* gaseous MoPhCl5⁻, doublet, anion of: pentachloro(phenyl)molybdenum: ωB97X-D3(BJ) θ_max(Cl–Mo–Cl) 172 deg